DFT results

## YAl2N3 in Cmcm
GGA-PBE results
lowest optical phonon at the zone centre (negative if imaginary): -273.4 cm⁻¹